DFT results

Hf1 Ir2 Sc1 (space group No. 225)
functional: PET-OMAD-S (machine-learned potential)
cell volume per atom: 16.7 Å³ per atom